First-principles data

formula  space group  method  formation energy [eV per atom]
La2Mn2C2N  C2/m, #12  r2SCAN meta-GGA  -0.50